Task: estimate the r²SCAN result for TiCuAl2 [P4/mmm].
Answer: density 4.75 g/cm³, energy above competing phases -4 meV/atom, cohesive energy 4.35 eV/atom and states at Fermi level 0.43 per eV per atom

Task: estimate the r²SCAN result for LaAgF4 [P3, trigonal].
Answer: density 6.11 g/cm³ and cohesive energy 5.10 eV/atom

Task: estimate the r²SCAN result for Er2Cu3In5 [Cmc21, orthorhombic].
Answer: density 9.01 g/cm³, energy above competing phases 40 meV/atom and states at Fermi level 0.33 per eV per atom

Q: What does r²SCAN give for Sc7ZrN8 [P-43m, cubic] (ISPIN = 1)?
A: The density is 4.70 g/cm³, the cohesive energy is 6.69 eV/atom and the states at Fermi level is 0.103 per eV per atom.

Task: estimate the r²SCAN+U result for PbBiFeTiO6 [Imm2].
Answer: density 7.65 g/cm³ and energy above competing phases 19 meV/atom

Q: What does r²SCAN give for MgCu4Sn [F-43m]?
A: The density is 7.74 g/cm³, the energy above competing phases is -26 meV/atom, the cohesive energy is 3.54 eV/atom and the states at Fermi level is 0.14 per eV per atom.

Q: What does r²SCAN give for NdCr2Si2C [P4/mmm]?
A: The density is 6.03 g/cm³, the energy above competing phases is 28 meV/atom and the states at Fermi level is 0.43 per eV per atom.

Experimentally, Ge5As2Te8 (trigonal, P-3m1) has a density of 6.3 g/cm³ (X-ray density).
Q: What does r²SCAN+rVV10 give for Ge5As2Te8 [C2, monoclinic]?
A: The density is 6.22 g/cm³, the energy above competing phases is 26 meV/atom and the cohesive energy is 3.10 eV/atom.

Q: What does r²SCAN give for double perovskite Ca3TeO6?
A: The density is 4.40 g/cm³, the energy above competing phases is -72 meV/atom and the cohesive energy is 5.17 eV/atom.

Task: estimate the r²SCAN+rVV10 result for Ba2YInSe5 [Cmc21, orthorhombic].
Answer: density 5.40 g/cm³, energy above competing phases -8 meV/atom and cohesive energy 4.70 eV/atom

Q: What does r²SCAN give for SrYF5 [C2/c, monoclinic]?
A: The density is 4.74 g/cm³ and the cohesive energy is 5.86 eV/atom.

Q: What does r²SCAN give for RuNbO4 [C2/m, monoclinic] (ISPIN = 1)?
A: The density is 6.43 g/cm³, the cohesive energy is 6.04 eV/atom and the states at Fermi level is 0.563 per eV per atom.